Simulation summary

Within r2SCAN+rVV10, ILuO (space group P4/nmm) is found to have a rms displacement along one axis at 298 K (Lu) of 0.081 Å, a rms displacement along one axis at 298 K (O) of 0.084 Å and a rms displacement along one axis at 298 K (I) of 0.120 Å.
Positive charge carriers (holes) in Bi₂O₃ (space group Pbcn) was studied in r2SCAN with spin–orbit coupling, where its Seebeck coefficient at 900 K (doping 1e+18 per cm³) equals 760 μV/K, its Seebeck coefficient at 900 K (doping 1e+19 per cm³) equals 562 μV/K, its Seebeck coefficient at 900 K (doping 1e+20 per cm³) equals 364 μV/K and its Seebeck coefficient at 900 K (doping 1e+21 per cm³) equals 171 μV/K.